Calculated properties

With r²SCAN+U, we obtain for Co2GeO3 in No. 2 a root mean square displacement (RMSD) of O along the crystallographic a axis at 298 K of 0.090 Å, a u_rms(O) along b at 298 K of 0.101 Å and an rms displacement of O along c at 298 K of 0.088 Å. Calculations on AgCuAl2Se4 in No. 121 with DFT (r2SCAN) yield an rms displacement of Ag along c at 298 K of 0.160 Å, a 298 K rms displacement ⟨u_⊥c²⟩^(1/2) of silver atoms of 0.160 Å, an rms displacement of Cu along c at 298 K of 0.126 Å, a 298 K rms displacement ⟨u_⊥c²⟩^(1/2) of copper atoms of 0.149 Å, an rms displacement of Al along c at 298 K of 0.106 Å and a 298 K rms displacement ⟨u_⊥c²⟩^(1/2) of aluminum atoms of 0.101 Å. With HSE06+SOC, we obtain for Zn2Sn2Sb3P in C2 an undoped σ/τ along the least conducting axis at 300 K of 1.3e-05 ×10¹⁸ per Ω m s, an undoped σ/τ along the least conducting axis at 600 K of 0.0095 ×10¹⁸ per Ω m s and an undoped σ/τ along the least conducting axis at 900 K of 0.12 ×10¹⁸ per Ω m s. With DFT (r2SCAN), we obtain for arsenic(V) oxide in No. 92 an enthalpy of formation of -1.21 eV per atom. In the lab, As2O5 (amorphous) shows a formation enthalpy of -925 kJ/mol (298.15 K). Calculations on CaMg2MnS4 in I4/mmm with r²SCAN and HSE06 yield a strongest infrared line wavenumber of 156 1/cm, a maximum IR mode intensity of 1782 km/mol, a sum of IR intensities of 4248 km/mol and a highest polar LO phonon frequency of 393 1/cm. With HSE06+SOC, we obtain for mobile electrons in 1:2 ordered perovskite barium calcium niobate a S (300 K, doping 1e+18 cm⁻³) of -527 μV/K, a S (300 K, doping 1e+19 cm⁻³) of -337 μV/K, a S (300 K, doping 1e+20 cm⁻³) of -197 μV/K and a S (300 K, doping 1e+21 cm⁻³) of -95 μV/K. With DFT (r2SCAN), we obtain for Li3AlSiO5 in No. 33 (remark: signs depend on the cell's orientation) an ionic Pockels coefficient r33 of 1.49 pm/V, an ionic Pockels coefficient r42 of -0.50 pm/V, an ionic Pockels coefficient r23 of -0.43 pm/V, an ionic Pockels coefficient r51 of -0.44 pm/V and an ionic Pockels coefficient r13 of -0.38 pm/V. With r²SCAN+rVV10, we obtain for C18H32MnN2O8P2 in No. 2 (remark: without LO-TO splitting) a maximum zone-center phonon frequency (no LO-TO splitting) of 3525 1/cm. Calculations on mobile electrons in calcium fluorosilicate in No. 225 with HSE06+SOC yield a S (300 K, doping 1e+18 cm⁻³) of -434 μV/K, a S (300 K, doping 1e+19 cm⁻³) of -241 μV/K and a S (300 K, doping 1e+20 cm⁻³) of -84 μV/K. With r²SCAN+U, we obtain for mullite-type YMn2O5 (for T = 600 K) a cubic anharmonic force as a percentage of the harmonic force at classical thermal displacements of 19, a percentage share of four-phonon interactions in the scattering of heat-conducting phonons of 6 and a percent of lattice heat conduction due to interband phonon tunneling of 12. Calculations on barium zinc niobate in No. 164 (for T = 600 K) with DFT (r2SCAN) yield a cubic anharmonic force as a percentage of the harmonic force at classical thermal displacements of 20, a percentage share of four-phonon interactions in the scattering of heat-conducting phonons of 15 and a percent of lattice heat conduction due to interband phonon tunneling of 31. With r²SCAN+rVV10, we obtain for CaSnI4 in No. 12 (for T = 300 K) a phonon thermal conductivity in the a direction inside one 100 nm grain of 0.45 W/(m K), a b-axis κph within one 100 nm crystallite of 1.3 W/(m K) and a c-axis lattice thermal conductivity of a single 100 nm grain of 0.93 W/(m K).